## B₆S₁₂SnSr₂ (R3̄, rhombohedral)
r2SCAN results
volume: 21.8 Å³/atom